the Boltzmann equation for a metal (r²SCAN, scaled by Ziman's formula, with PBEsol's spin-orbit correction) gives Y4Te2Se3 (No. 164) (spin-orbit: if heavy) a phonon-limited resistivity at 77 K by Ziman's formula in r2SCAN, with any correction for spin-orbit coupling of 37.09 μΩ cm. the Boltzmann equation for a metal (r²SCAN, scaled by Ziman's formula, with PBEsol's spin-orbit correction) gives BaPt3Zn2 (Cmmm) a phonon-limited resistivity at 77 K by Ziman's formula in r2SCAN, with any correction for spin-orbit coupling of 6.87 μΩ cm. the Boltzmann equation for a metal (r²SCAN, scaled by Ziman's formula, with PBEsol's spin-orbit correction) predicts that TaSiAs (No. 129) (spin-orbit: if heavy) has a phonon-limited resistivity at 77 K by Ziman's formula in r2SCAN, with any correction for spin-orbit coupling of 8.29 μΩ cm. the Boltzmann equation for a metal (r²SCAN, scaled by Ziman's formula, with PBEsol's spin-orbit correction) gives CsAu3In6 (No. 166) (spin-orbit: if heavy) a phonon-limited resistivity at 77 K by Ziman's formula in r2SCAN, with any correction for spin-orbit coupling of 5.23 μΩ cm. the Boltzmann equation for a metal (r²SCAN, scaled by Ziman's formula, with PBEsol's spin-orbit correction) predicts that Hf3C2N (No. 71) (spin-orbit: if heavy) has a phonon-limited resistivity at 77 K by Ziman's formula in r2SCAN, with any correction for spin-orbit coupling of 1.07 μΩ cm. the Boltzmann equation for a metal (r²SCAN, scaled by Ziman's formula, with PBEsol's spin-orbit correction) gives HfGeSi (No. 63) (spin-orbit: if heavy) a phonon-limited resistivity at 77 K by Ziman's formula in r2SCAN, with any correction for spin-orbit coupling of 2.67 μΩ cm. the Boltzmann equation for a metal (r²SCAN, scaled by Ziman's formula, with PBEsol's spin-orbit correction) gives Th3Ni4Ge4 (No. 71) a phonon-limited resistivity at 77 K by Ziman's formula in r2SCAN, with any correction for spin-orbit coupling of 15.87 μΩ cm. the Boltzmann equation for a metal (r²SCAN, scaled by Ziman's formula, with PBEsol's spin-orbit correction) gives HfPd5Al2 (No. 139) (spin-orbit: if heavy) a phonon-limited resistivity at 77 K by Ziman's formula in r2SCAN, with any correction for spin-orbit coupling of 3.09 μΩ cm. the Boltzmann equation for a metal (r²SCAN, scaled by Ziman's formula, with PBEsol's spin-orbit correction) gives Lu3NiC4 (Immm) (spin-orbit: if heavy) a phonon-limited resistivity at 77 K by Ziman's formula in r2SCAN, with any correction for spin-orbit coupling of 3.32 μΩ cm. the Boltzmann equation for a metal (r²SCAN, scaled by Ziman's formula, with PBEsol's spin-orbit correction) predicts that D023 HfAl3 (I4/mmm) has a phonon-limited resistivity at 77 K by Ziman's formula in r2SCAN, with any correction for spin-orbit coupling of 1.25 μΩ cm. the Boltzmann equation for a metal (r²SCAN, scaled by Ziman's formula, with PBEsol's spin-orbit correction) gives NbSiTe (No. 129) (spin-orbit: if heavy) a phonon-limited resistivity at 77 K by Ziman's formula in r2SCAN, with any correction for spin-orbit coupling of 4.13 μΩ cm. the Boltzmann equation for a metal (r²SCAN, scaled by Ziman's formula, with PBEsol's spin-orbit correction) gives Ta3GaAl (No. 65) (spin-orbit: if heavy) a phonon-limited resistivity at 77 K by Ziman's formula in r2SCAN, with any correction for spin-orbit coupling of 3.09 μΩ cm. the Boltzmann equation for a metal (r²SCAN, scaled by Ziman's formula, with PBEsol's spin-orbit correction) predicts that Th3Si2Se (No. 71) (spin-orbit: if heavy) has a phonon-limited resistivity at 77 K by Ziman's formula in r2SCAN, with any correction for spin-orbit coupling of 3.77 μΩ cm. the Boltzmann equation for a metal (r²SCAN, scaled by Ziman's formula, with PBEsol's spin-orbit correction) gives W2RhPt3 (No. 25) (spin-orbit: if heavy) a phonon-limited resistivity at 77 K by Ziman's formula in r2SCAN, with any correction for spin-orbit coupling of 2.26 μΩ cm. the Boltzmann equation for a metal (r²SCAN, scaled by Ziman's formula, with PBEsol's spin-orbit correction) gives SrPt2AuO6 (No. 65) (spin-orbit: if heavy) a phonon-limited resistivity at 77 K by Ziman's formula in r2SCAN, with any correction for spin-orbit coupling of 15.15 μΩ cm. the Boltzmann equation for a metal (r²SCAN, scaled by Ziman's formula, with PBEsol's spin-orbit correction) gives Ac5InTe4 (I4/m) (spin-orbit: if heavy) a phonon-limited resistivity at 77 K by Ziman's formula in r2SCAN, with any correction for spin-orbit coupling of 9.26 μΩ cm.